At the r2SCAN level, Ti at the grain boundary of a Σ13 (510)[001] symmetric tilt bicrystal of bcc Mo (substituting for Mo, 1.32 solute atoms per nm²) shows a shortest Ti–Mo interatomic distance of 2.94 Å, a Bader charge on the titanium solute of 1.26 e and an additional expansion perpendicular to the boundary plane vs. the clean boundary of 0.03 Å.